First-principles data

At the LDA level, Au$_{7}$Ta$_{5}$ (No. 12) shows a D(E) averaged from about 0.4 eV below to about 0.4 eV above E$_{F}$ of 0.716 states/eV per atom.

At the PBEsol level, AuNaO$_{2}$ (No. 63) (under uniaxial strain of +2% in the [010] direction) shows a cell volume per atom of 15 Å³ per atom.

According to r²SCAN, CdMg$_{2}$S$_{2}$Te (No. 156) has a cell volume per atom of 21 Å³ per atom.

At the r²SCAN level, CuSbSe (No. 31) shows a calculated band gap of 0.0 eV.

At the r²SCAN level, Al$_{3}$Co$_{2}$Cu (No. 139) shows a D(E) averaged from about 0.4 eV below to about 0.4 eV above E$_{F}$ of 0.471 states/eV per atom, a Voigt–Reuss–Hill shear modulus of 96.73 GPa, a VRH-averaged elastic modulus E of 245.2 GPa, an elastic tensor component C$_{11}$ of 334.4 GPa, an elastic tensor component C$_{12}$ of 61.55 GPa and an elastic tensor component C$_{13}$ of 137.0 GPa.

According to r²SCAN, RuBi2O6 (C2/m) has a lattice parameter along the a axis of 15.92 Å, a b of 3.785 Å, a unit cell dimension c of 8.056 Å, a crystallographic density D$_{x}$ of 8.604 g/cm³, an average nearest-neighbor distance of 2.048 Å and a lattice parameter β (conventional cell) of 102.0 deg.

At the LDA level, GaCuPt$_{2}$ (No. 123) shows a D(E) averaged from about 0.2 eV below to about 0.2 eV above E$_{F}$ of 0.192 states/eV per atom.

According to PBEsol, Li$_{9}$NO$_{3}$ (No. 221) has a formation energy of -1.3 eV/atom.

At the WC level, GaOs$_{6}$Mn (No. 187) shows a D(E) averaged from about 0.2 eV below to about 0.2 eV above E$_{F}$ of 1.052 states/eV per atom.

At the HSE06 level, SnAg$_{4}$Sb (No. 99) (remark: without LO-TO splitting) shows a highest-frequency Γ mode without LO–TO splitting of 147 1/cm.

At the evGW0@r2SCAN level, La2GeBr2 (P-3m1) (on the lattice of La2SiBr2) shows a calculated smallest direct gap of 0.844 eV.

According to PBEsol, PdIr$_{3}$ (No. 59) (in the Co$_{3}$Pd lattice) has a K$_{0}$ of 844 GPa.

According to LDA, GaNiMn$_{2}$N (No. 123) has a net magnetic moment μ of 0.6 μ_B/atom.

According to OFR2, Au2ZnGa3 (P42/mcm) (remark: doubtful: it includes the strain energy of another functional's geometry) has a formation energy of -0.2 eV/atom.

At the PBEsol level, Sc$_{2}$BaS$_{4}$O$_{12}$ (No. 2) shows a directional harmonic mean hole mass ⟨1/m$_{h}$*⟩⁻¹ of 1.589 m0.

At the HSE06 level, HgPb$_{3}$Se$_{2}$Te$_{2}$ (No. 38) shows a calculated band gap of 0.7 eV.

Experimentally, NiSi2 (Fm-3m) has a density of 4.83 g/cm³. At the r²SCAN level, NiSi$_{2}$ (No. 58) shows a crystallographic density D$_{x}$ of 4.728 g/cm³, an average nearest-neighbor distance of 2.306 Å, a lattice parameter along the a axis of 5.533 Å, a b of 5.597 Å, a unit cell dimension c of 2.606 Å and a mean Ni-site bond distance (CN = 8) of 2.391 Å.

According to EAM (force field), PdCuNi$_{10}$ (No. 187) has a K$_{0}$ of 150 GPa.

According to LDA, L12 Co$_{3}$Pt has a net magnetic moment μ of 1.3 μ_B/atom.

According to BEEF-vdW, MnKOSe (No. 129) (remark: not the ground state) has a formation energy of -0.8 eV/atom.

At the OFR2 level, CrV$_{4}$Ti (No. 216) shows a cell volume per atom of 14 Å³ per atom.

At the r²SCAN level, YSi$_{2}$ (No. 63) shows a formation energy of -0.5 eV/atom.

At the HISS+SOC level, InGe$_{2}$Te$_{3}$ (No. 71) shows a D(E) averaged from about 0.2 eV below to about 0.2 eV above E$_{F}$ of 0.289 states/eV per atom.

According to r²SCAN, Ga$_{2}$Ti$_{6}$O (No. 225) has a formation energy of -1.0 eV/atom.